DFT results

[DFT-LDA] Na2CoGaO4 (space group P-3m1): computed band gap = 0.94 eV
[r²SCAN+D3(BJ)] SnSSe (space group P3m1), (0001) biaxial strain, ε = -1.2%: strain perpendicular to the (0001) plane = 0.935 %
[DFT (PBEsol)] FePtNi6 (space group Cmcm), +0.75% biaxial strain in the (010) plane: density of states within about 0.4 eV of the Fermi energy = 1.175 states/eV per atom, degree of spin polarisation around EF = -52.87 %, largest atomic spin magnetic moment = 2.866 μB, strain energy Es = 1.697 meV per atom, ⟨σ∥⟩ (tension positive) = 3.141 GPa
[DFT (PBE)] strontium titanium lead oxide Sr2TiPbO6 (space group P4/mmm) (remark: doubtful): hole conductivity effective mass (directional harmonic mean) = 0.535 m₀